- VHf2Se6 in P-31m: rVV10 net moment 0.13 μB per atom
- FeRh2Sn in I4/mmm, (100) surface, 4.1 Å film: PBEsol+SOC net moment 1.00 μB per atom